| Crystal | Space group | Case | Method | Remark | Result |
|---|---|---|---|---|---|
| LaSc<sub>2</sub>Zn | P4/mmm | neutral vacant La site (Va<sub>La</sub>), 32 atoms per supercell, pure elements as reference | vdW-DF2 | doubtful: it includes the strain energy of another functional's geometry | ΔE<sub>f</sub> 0.86 eV |
| PbCdSn<sub>2</sub>Te<sub>4</sub> | P2/m | Sb incorporated on the Pb sublattice (Sb<sub>Pb</sub>), 1/4 substitution | r2SCAN | - | ΔE<sub>sub</sub> 1.13 eV |
| CsI<sub>2</sub> | C2/m | - | PET-OMAD-S (machine-learned potential) | - | mean atomic volume 54.1 Å³/atom |
| ZrNbN2 | P63mc | neutral Zr-on-Nb antisite, 32-atom cell, from the pure elements | WC | doubtful: it includes the strain energy of another functional's geometry | ΔE<sub>f</sub> -1.36 eV |
| RbAgF2 | R-3m | (10-10) surface, 5.9 Å film | HSE06 | - | ionisation energy 5.96 eV |
| HfPdAgAl | F-43m | - | r2SCAN | - | computed electronic band gap 0.00 eV |
| Ta<sub>2</sub>Ni<sub>5</sub> | C2/c | neutral vacant Ni site (Va<sub>Ni</sub>) (11-fold site), Ni-rich environment, 28 atoms per supercell | PBEsol | - | ΔE<sub>f</sub> 1.87 eV |
| Sc<sub>5</sub>Se<sub>4</sub>S | I4/m | - | HISS+SOC | - | computed electronic band gap 0.00 eV |
| L21 Ni<sub>2</sub>CuSb | - | - | PBEsol+DMFT | - | largest paramagnetic-state d-shell local moment at long times 0.050 μ_B; maximum equal-time d-shell moment 0.919 μ_B; ratio of the quasiparticle effective mass to the band mass 1.236 |
| Ti<sub>5</sub>Ge | Cmmm | (100) slab, slab thickness = 5.8 Å | HSE06 | - | work function Φ 3.82 eV |
| TaIr<sub>3</sub>Si<sub>2</sub> | P4/mmm | - | HISS | - | density of states N(E) averaged over approximately E<sub>F</sub> ± 0.4 eV 0.310 states/eV per atom |
| Zr<sub>4</sub>GaN<sub>2</sub>S | P-6m2 | Hf incorporated on the Zr sublattice (Hf<sub>Zr</sub>) (site 2 of 2), 1/16 substitution | HSE06 | - | density of states N(E) averaged over approximately E<sub>F</sub> ± 0.4 eV 0.334 states/eV per atom |
| Zn2Al3 | P-3m1 | - | PBEsol | - | ΔE<sub>f</sub> 0.04 eV/atom |
| AgCuAl3 | P-3m1 | In substituting for Ag, 1 in 8 | r2SCAN | - | density of states N(E) averaged over approximately E<sub>F</sub> ± 0.4 eV 0.294 states/eV per atom |
| NbCoGe | Pnma | - | HSE06 | doubtful: it includes the strain energy of another functional's geometry | ΔE<sub>f</sub> -0.35 eV/atom |
| Rh<sub>7</sub>Co | Fm-3m | neutral antisite Co on the Rh sublattice (Co<sub>Rh</sub>) (next to 2 Co and 10 Rh), supercell size: 32 atoms | HISS | not the ground state | density of states N(E) averaged over approximately E<sub>F</sub> ± 0.4 eV 0.616 states/eV per atom; spin polarization P close to the Fermi level -3.87 %; highest spin magnetic moment among all atomic sites 2.563 μ_B |
| MgZnBi | - | neutral vacant Zn site (Va<sub>Zn</sub>) in a sheet, 24 atoms per supercell, pure elements as reference | LDA | doubtful: it includes the strain energy of another functional's geometry | ΔE<sub>f</sub> -0.13 eV |
| PtAg<sub>2</sub>Cu<sub>4</sub> | R3m | - | HISS | - | computed electronic band gap 0.00 eV |
| LaIn<sub>3</sub>Bi<sub>2</sub> | C2/c | (001) slab, slab thickness = 13.8 Å | r2SCAN+SOC | - | work function Φ 4.03 eV |
| Mn5Si3-type Y<sub>5</sub>Si<sub>3</sub> | - | - | HSE06 | - | density of states N(E) averaged over approximately E<sub>F</sub> ± 0.4 eV 0.429 states/eV per atom |
| MgPtIn | - | (110) thin film, roughly 11 Å in thickness, outermost In sites occupied by Ga | HISS+SOC | - | density of states N(E) averaged over approximately E<sub>F</sub> ± 0.2 eV 0.393 states/eV per atom |
| Zr<sub>4</sub>RuAlC<sub>2</sub> | P-6m2 | (11-20) slab, slab thickness = 8.1 Å | r2SCAN+SOC | doubtful: it includes the strain energy of another functional's geometry | γ<sub>surf</sub> 1.97 J m⁻² |
| ZnGaNO | Pmc2<sub>1</sub> | (010) slab, slab thickness = 5.6 Å | LDA | - | ionisation energy 6.15 eV |
| Ga<sub>2</sub>Al<sub>2</sub>PSb<sub>3</sub> | Pmm2 | - | r2SCAN | - | electron effective mass m* 0.14 m_0 |
| CuHg<sub>2</sub>AlTe<sub>3</sub>Se | Pc | - | r2SCAN | - | density ρ 6.674 g cm⁻³; average nearest-neighbor distance 2.566 Å; unit-cell parameter a 7.229 Å; lattice constant b 7.593 Å; c-axis lattice parameter 11.24 Å; conventional unit-cell parameter β 129.8 ° |
| SrSbAsO<sub>6</sub> | P312 | (11-20) slab, slab thickness = 10.2 Å | HSE06 | - | γ<sub>surf</sub> 1.01 J m⁻² |
| YSb<sub>4</sub>Te<sub>7</sub> | P-3m1 | - | r2SCAN+D3(BJ) | - | unit-cell parameter a 4.354 Å; c-axis lattice parameter 23.94 Å |
| Ga3AlInSb5 | No. 8 | - | MGGAC | - | electron effective mass m* 0.17 m_0 |
| Zr<sub>4</sub>CN<sub>3</sub> | P4/mmm | - | PBEsol | - | density of states N(E) averaged over approximately E<sub>F</sub> ± 0.2 eV 0.298 states/eV per atom |
| WRh3 | P63/mmc | - | r2SCAN+rVV10 | - | density of states N(E) averaged over approximately E<sub>F</sub> ± 0.4 eV 0.675 states/eV per atom |
| HfSn<sub>2</sub>GeO<sub>8</sub> | Immm | - | HSE06 | - | computed electronic band gap 3.30 eV |
| Mg<sub>5</sub>Rh<sub>6</sub>Sn | C2/m | neutral interstitial C atom (C<sub>i</sub>), supercell size: 36 atoms | r2SCAN | - | largest displacement magnitude among host-lattice atoms 0.490 Å |